Calculated properties

Compound, Space group, Case, Method, Remark, Result
gas-phase abstraction reaction of RhH(PF3)4 with CH3 to give Rh(PF3)4 and CH4, -, -, ωB97X-D3(BJ), -, charge on Rh in the first product from Hirshfeld population analysis -0.02 e; r(C–H) for the bond formed in the second product 1.10 Å; Mayer bond order (MBO) of the newly formed C–H bond in the second product 1.00; Hirshfeld charge on C in the second product -0.17 e
Si0.5Ge0.5(100)-(2×1):H (one H per dimer atom), -, "etch step (*Ge)2(*SiH)Ge• + ClF3(g) → (*Ge)2(*SiH)GeF + ClF2(g) (the dangling bond taking F from ClF3), simulation cell of 1.22 nm²", rev-vdW-DF2//r2SCAN+rVV10, r2SCAN+rVV10 missed its lab check on barriers; a structure isn't fully relaxed; no saddle was found; one random arrangement of the alloy; other bonds change too; semilocal DFT tends to lower or remove radicals' barriers, "max(E_later − E_earlier) over all pairs of states on the reaction pathway, desorption included 2.15 eV"
interstitial O near the interface of nitrided SiO2 on Si(110), -, "0.4 Å into the amorphous SiO2 from interface 2, bonded to 2 Si at charge 0", HISS, one site in one model; shallow levels aren't counted; the defect moves or rebonds away from this site, equilibrium charge state for any Fermi level position in the Si gap 0.00 e
gaseous Ga(iPr), -, name: isopropylgallium, binary-encounter-Bethe (BEB) theory on G0W0 levels//ωB97X-D3(BJ), not checked against measurements, total electron-impact ionization cross section Q_ion(8 eV) 0.157 Å²; total electron-impact ionization cross section Q_ion(10 eV) 0.731 Å²; total electron-impact ionization cross section Q_ion(12 eV) 1.25 Å²; total electron-impact ionization cross section Q_ion(15 eV) 2.79 Å²; total electron-impact ionization cross section Q_ion(20 eV) 5.71 Å²; total electron-impact ionization cross section Q_ion(30 eV) 9.57 Å²
amorphous Y2O3, -, "reaction Y-O + H2 → Y-H + H-O of one molecule with one Y-O bond, at one 2.28 Å bond picked for a low product, with the attacked Y bonded to 6 O, and the leaving O to 4 Y at angles of 89°, 100° and 134° to the bond", r2SCAN+rVV10, not checked against measurements; a learned potential made the glass; the search is unsure in glasses with a metal, energy of the unreacted molecule adjacent to the bond vs. the isolated molecule and guest-free glass 0.24 eV
gaseous AlMe2(PH3), -, name: dimethyl(phosphine)aluminium, binary-encounter-Bethe (BEB) theory on Hartree-Fock orbitals with an ωB97M-V threshold, this method missed its lab check, σ_max (total electron-impact ionization) 14.9 Å²
amorphous ternary oxide containing indium and zinc in a mole ratio of 2 to 1, -, "O atom (bonded to 3 In and 1 Zn; 3.10 Å from the defect) at interstitial H (charge -1; as H on metal; nearest metals Zn at 2.0 Å, In at 2.0 Å, Zn at 2.0 Å, Zn at 2.3 Å and Zn at 3.1 Å)", r2SCAN, "not checked against measurements; a learned potential made the glass; it may ionize in a larger cell; usually not the lowest form at this charge; without the cell's charged background, about 0.2 eV higher per unit of positive charge; with the core hole its sign may differ", initial-state O 1s core-level shift (CLS) from the mean O binding energy in the defect-free film 0.46 eV; change in the atom's initial-state O 1s binding energy on introducing the defect 0.01 eV
amorphous ternary oxide containing gallium and zinc in a mole ratio of 5 to 1, -, "O atom (neighbours Ga at 1.79 Å (which has 3 O), Ga at 1.92 Å (5 O), Ga at 2.02 Å (5 O); 3.16 Å from the defect) at an O vacancy with one H 2.2 Å away (charge 0; as H on metal; the missing O was bonded to 2 Ga and 1 Zn; the metals nearest to the vacant site are Ga at 1.8 Å, Ga at 2.0 Å, Zn at 2.4 Å, Ga at 3.1 Å and Ga at 3.1 Å)", HSE06 on r2SCAN geometries, not checked against measurements; a learned potential made the glass; this form is never the stable one in HSE06, Fermi contact coupling A_iso of ¹⁷O -32.3 MHz; smallest-magnitude principal value of the ¹⁷O hyperfine tensor -15.4 MHz; intermediate-magnitude principal value of the ¹⁷O hyperfine tensor -16.3 MHz; largest-magnitude ¹⁷O A-tensor principal component -65.3 MHz
Pb on Mo's site in free-standing monolayer 2H-MoS2, -, -, HSE06, the same atoms are lower as another defect; not checked against measurements, formation energy of the uncharged defect relative to face-centred cubic lead and body-centred cubic molybdenum 7.33 eV
B-doped silica glass with B/Si = 4/15 (simulated as Si30B8O72), -, "one He atom, at one cell's bottleneck, in a ring of 6 Si, 2 B and 8 O atoms, centred 2.07 Å from the nearest atom of the undisturbed glass, closest contact He to O 2.26 Å, at the transition state", r2SCAN+rVV10, the glass is a bond-switching model, maximum guest harmonic frequency in the frozen-host approximation 480 cm⁻¹; 2nd highest harmonic frequency of the guest (host atoms fixed) 210 cm⁻¹
amorphous phase of In-Ga-Zn-O with 3:2:1 cation stoichiometry, -, "H atom (of a hydroxyl; nearest O at 0.995 and 1.76 Å; its O has Ga at 1.86 Å (which has 4 O), In at 2.19 Å (6 O)) at interstitial H (charge +1; as a hydroxyl; nearest metals Ga at 2.5 Å, In at 2.7 Å, Zn at 2.8 Å, Ga at 3.1 Å and In at 3.1 Å)", LAK on r2SCAN geometries, "such values missed their lab check, which had only other elements; a learned potential made the glass; includes a lasting rearrangement of the glass", ²H quadrupole coupling C_Q (eQV_zz/h) 0.208 MHz; quadrupole asymmetry parameter η 0.07
AlAs, F-43m, "in shear on (111) along [-1-12], other stresses relaxed", PBEsol, -, τ_true(γ = 21%) 8.18 GPa; τ_true(γ = 24.5%) 9.25 GPa; τ_true(γ = 28%) 9.83 GPa
aqueous Si-B bond cleavage of SiF3-BH3⁻ (boron-doped silicon cluster model) by HF2⁻, -, "with 3 extra explicit water molecules and 1 M etchant, via an associative route", LC-ωPBE-D3(BJ)/SMD//B3LYP-D4, this method missed its lab check; continuum solvation is poor at so high a charge, "relative free energy of the product complex (PC) at 25 °C, with the sum of the isolated reactants set to zero -76.2 kJ mol⁻¹"
wurtzite CdSe (P63mc) with I on 2.78% of the Se sites (4.9×10²⁰ cm⁻³), -, "periodic array of neutral dopants, at the undoped r2SCAN+rVV10 lattice, no spin-orbit coupling", LAK on r2SCAN geometries, not checked against measurements, "Fermi velocity relative to that of the undoped band, corrected for supercell zone folding 0.99; spectral weight of the band crossing E_F after unfolding 99 %; relative I weight in the band's Fermi-surface states 1.2 %; fraction of the band on the replaced host atom prior to doping, at the Fermi surface 1.5 %"
amorphous ternary oxide containing indium and gallium in a mole ratio of 2 to 1, -, "O atom (bonded to 1 In and 2 Ga; 3.98 Å from the defect) at interstitial H (charge +1; as a hydroxyl; nearest metals In at 2.6 Å, Ga at 2.6 Å, In at 2.7 Å, In at 2.8 Å and In at 3.5 Å)", LAK on r2SCAN geometries, such values missed their lab check; a learned potential made the glass, ¹⁷O quadrupolar coupling constant C_Q 5.79 MHz
wurtzite AlN(0001) capacitor with short-circuited Pt(111) electrodes, -, "8 cation planes thick, fcc Pt strained to fit the film, single domain, with 1/3 F added for each outermost cation at its top interface, polarized toward the top interface", RPBE on r2SCAN+rVV10 geometries, not checked against measurements; an electrode reconstructed, electric field across the film thickness (negative when opposing the polarisation) -3.0 MV/cm